Computed values

At the r2SCAN level, LiNa2Br3 [P-3m1] shows a density of 3.32 g/cm³, an energy above competing phases of 12 meV/atom and a cohesive energy of 3.06 eV/atom.
According to r2SCAN, RbTaB2O6 [R-3] has a density of 4.84 g/cm³, an energy above competing phases of 11 meV/atom and a cohesive energy of 6.58 eV/atom.
At the r²SCAN+rVV10 level, NbLiO2F2 [C2] shows a density of 3.95 g/cm³ and a cohesive energy of 5.75 eV/atom.
According to r²SCAN+rVV10, SnAgSb3Te3 [R3m] has a density of 6.99 g/cm³, an energy above competing phases of 62 meV/atom, a cohesive energy of 2.89 eV/atom and a states at Fermi level of 0.12 per eV per atom.
According to vdW-DF3-opt2, MoNbIn3S4 [P3m1] has a density of 5.77 g/cm³, an energy above competing phases of 52 meV/atom and a states at Fermi level of 0.43 per eV per atom.
At the PBEsol level, Os4TcSc3 [Im-3m] shows a density of 13.39 g/cm³ and a states at Fermi level of 0.42 per eV per atom.
In the lab, WO3 (P21/c) shows a density of 7.16 g/cm³ (crystalline, approximate). According to LDA, WO3 [P63] has a density of 8.26 g/cm³.
At the vdW-DF3-opt2 level, TaTlS3 [Pnma] shows a density of 6.98 g/cm³ and an energy above competing phases of -12 meV/atom.
Experimentally, AlTaO4 (alumotantite, Pbcn) has a density of 7.47 g/cm³. According to r2SCAN, AlTaO4 [I41md] has a density of 7.30 g/cm³ and a cohesive energy of 6.99 eV/atom.
According to r²SCAN+rVV10, SnHgBa [P63/mmc] has a density of 7.57 g/cm³, an energy above competing phases of -26 meV/atom, a cohesive energy of 2.86 eV/atom and a states at Fermi level of 0.06 per eV per atom.
According to r2SCAN, TaUFrO6 [P41] has a density of 7.70 g/cm³ and an energy above competing phases of -35 meV/atom.
According to r²SCAN+D4, Ti3Ta2S7 [P3m1] has a density of 5.79 g/cm³, an energy above competing phases of 111 meV/atom and a states at Fermi level of 0.31 per eV per atom.
Measurements on Ba2PI (R-3m) find a density of 4.48 g/cm³ (anti-α-NaFeO2 type). At the r2SCAN level, Ba2PI [R-3m] shows a density of 4.40 g/cm³, an energy above competing phases of -89 meV/atom and a cohesive energy of 3.89 eV/atom.
According to PBEsol, CeZr2O6 [Pca21] has a density of 6.46 g/cm³.
At the r2SCAN level, SnLi2GeS4 [I-42m] shows a density of 3.39 g/cm³, an energy above competing phases of 37 meV/atom and a cohesive energy of 3.62 eV/atom.
At the r2SCAN level, SnAcO2Br [I4mm] shows a density of 6.86 g/cm³, an energy above competing phases of 100 meV/atom and a cohesive energy of 5.21 eV/atom.